First-principles data

Crystal, Case, Functional, Remark, Result
clean Mo(110), "W atom (in Cl2W; bonded to 2 Cl, and to 4 Mo of the surface) of reacted WCl6 (split into Cl2W (on Mo) and 4 × Cl (on Mo)), surface concentration Γ = 0.89 nm⁻²", r2SCAN on r2SCAN+rVV10 geometries, other products may be lower, "ground-state Bader charge of W 0.56 e; Bader atomic charge q(W) in the core-hole final state, hole charge counted 0.15 e; adsorbate Bader electron gain in the core-hole state (overstates charge transfer) 1.33"
interstitial C near the interface of amorphous Al2O3 on amorphous InGaZn4O7, "5.7 Å into the amorphous InGaZn4O7 from interface 2, bonded to 3 O at charge +4, bonded to 1 In + 2 O at charge +2", hybrid DFT (HSE06), one site in one model; its depth differs with its charge, "spin-only total magnetic moment of the supercell, charge state +4 0.00 μ_B; shortest interatomic distance from the C atom to a bonded neighbour, O, charge state +4 1.260 angstrom; IAO partial charge on C (charge state +4) 0.70 e"